First-principles data

compound; space group; method; lowest zone-centre optic mode frequency (negative when imaginary) [cm^-1]; orientation-averaged phonon thermal conductivity at 300 K [W m⁻¹ K⁻¹]; lattice thermal conductivity perpendicular to the c axis at 300 K [W m⁻¹ K⁻¹]; average lattice thermal conductivity of the isotopically pure crystal at 300 K [W m⁻¹ K⁻¹]
Cd₅ZnSe₆; P3m1; PBEsol; 21.68; 4.703; 4.748; 4.787